Computed values

compound; space group; case; method; remark; formation energy [eV]
MgCd₂ZnS₄ (magnesium cadmium zinc sulfide); R3m; point defect Zn_Mg⁰, 32-atom supercell, referenced to the pure elements; DFT-PBEsol; -; 1.3
Ag₉BS₆; P1; point defect V_Ag⁰ (site 9 of 9), 32-atom supercell, referenced to the pure elements; r2SCAN+D3(BJ); -; 0.5
Ta₄V₃ intermetallic; P6/mmm; point defect v_Ta⁰ (14-fold site), 28-atom supercell, V-rich conditions; DFT-PBEsol; -; 3.2
Ba₂Au₃Ga₄Ge (barium gold gallium germanide); P4̄m2; point defect V_Au⁰ (4-fold site), 30-atom supercell, referenced to the pure elements; DFT-HSE06; doubtful: it includes the strain energy of another functional's geometry; 0.8